{"formula": "monoclinic bismuth tantalum selenide BiTaSe4", "sg": "C2/c, no. 15", "xc": "PET-MAD-S 1.6 (machine-learned potential)", "remark": "doubtful: it relaxed to a cell whose proportions differ from the given one's by over 8%", "formation energy [eV atom⁻¹]": -0.57}
{"formula": "rhombohedral magnesium aluminum oxide MgAl2O4", "sg": "R3m, no. 160", "xc": "DFT (LDA)", "remark": "doubtful: it includes the strain energy of another functional's geometry", "formation energy [eV atom⁻¹]": -3.37, "experiment": "MgAl2O4 (spinel, Fd-3m): formation enthalpy -2299.1 kJ/mol (298.15 K, about 15% inversion)"}
{"formula": "monoclinic ordered Sn0.1Ge0.6Si0.3", "sg": "Cm, no. 8", "xc": "MACE-MPA-0 (machine-learned potential)", "formation energy [eV atom⁻¹]": 0.03}
{"formula": "CoNi3Ge2Si2", "sg": "Pm", "xc": "PET-OMat-S (machine-learned potential)", "formation energy [eV atom⁻¹]": -0.38}
{"formula": "monoclinic praseodymium chromium iron silicide PrCr4Fe6Si2", "sg": "C2/m, no. 12", "xc": "DFT (PBE)", "formation energy [eV atom⁻¹]": -0.07}
{"formula": "tetragonal scandium lead niobium oxide ScPb2NbO6", "sg": "P4/mmm, no. 123", "xc": "DFT (PBEsol)", "formation energy [eV atom⁻¹]": -2.34}
{"formula": "tetragonal copper aluminum oxide CuAlO2", "sg": "P4mm, no. 99", "xc": "DFT (PBEsol)", "formation energy [eV atom⁻¹]": -1.31}
{"formula": "monoclinic LaAs3O8", "sg": "Cm, no. 8", "xc": "LAK", "remark": "doubtful: it includes the strain energy of another functional's geometry", "formation energy [eV atom⁻¹]": -1.75}
{"formula": "trigonal InGaNAs", "sg": "P3m1, no. 156", "xc": "PET-OMAD-S+D3(BJ) (machine-learned potential)", "formation energy [eV atom⁻¹]": -0.04}
{"formula": "rhombohedral CuPbSTe", "sg": "R3m, no. 160", "xc": "DFT (LDA)", "remark": "doubtful: it includes the strain energy of another functional's geometry", "formation energy [eV atom⁻¹]": -0.09}
{"formula": "ThCr2Si2-type BaCo2As2", "xc": "AM05", "remark": "doubtful: it includes the strain energy of another functional's geometry", "formation energy [eV atom⁻¹]": -0.61}
{"formula": "hexagonal Co-Pd compound CoPd", "sg": "P-6m2, no. 187", "xc": "DFT (PBEsol)", "formation energy [eV atom⁻¹]": 0.10}
{"formula": "trigonal H2Sb2HfO6", "sg": "P-3m1, no. 164", "xc": "PBE+D3(BJ)", "formation energy [eV atom⁻¹]": -1.39}
{"formula": "orthorhombic tantalum molybdenum oxide TaMoO4", "sg": "Cmmm, no. 65", "xc": "revPBE", "remark": "doubtful: the cell isn't fully relaxed", "formation energy [eV atom⁻¹]": -2.18}
{"formula": "monoclinic ordered Zr0.25Hf0.75N", "sg": "C2/m, no. 12", "xc": "DFT (PBEsol)", "formation energy [eV atom⁻¹]": -1.89}
{"formula": "Ir2Ag2AlAs", "sg": "P4mm", "xc": "DFT (PBEsol)", "formation energy [eV atom⁻¹]": -0.16}
{"formula": "tetragonal hafnium zirconium nitride HfZr2N3", "sg": "I4/mmm, no. 139", "xc": "DFT (PBE)", "formation energy [eV atom⁻¹]": -1.74}
{"formula": "trigonal SnGe7Si4", "sg": "P3m1, no. 156", "xc": "rev-vdW-DF2", "remark": "doubtful: it includes the strain energy of another functional's geometry", "formation energy [eV atom⁻¹]": 0.09}
{"formula": "Ga8N5P3", "sg": "P3m1", "xc": "PET-OMat-S (machine-learned potential)", "formation energy [eV atom⁻¹]": -0.26}
{"formula": "WMoTe4", "sg": "P-6m2", "xc": "DFT (LDA)", "remark": "doubtful: it includes the strain energy of another functional's geometry", "formation energy [eV atom⁻¹]": -0.14}
{"formula": "Hg2CoNb2O8", "sg": "C2/c", "xc": "PBE+U", "formation energy [eV atom⁻¹]": -1.96}
{"formula": "trigonal hafnium zirconium titanium selenide HfZrTiSe6", "sg": "P3m1, no. 156", "xc": "DFT (r2SCAN)", "remark": "doubtful: it includes the strain energy of another functional's geometry", "formation energy [eV atom⁻¹]": -1.44}
{"formula": "Cs3TaNb2O9", "sg": "Cmmm", "xc": "DFT (PBEsol)", "formation energy [eV atom⁻¹]": -2.44}
{"formula": "tetragonal ordered TlTa0.5Nb0.5O3", "sg": "P4/mmm, no. 123", "xc": "DFT (PBE)", "remark": "doubtful: it includes the strain energy of another functional's geometry", "formation energy [eV atom⁻¹]": -2.11}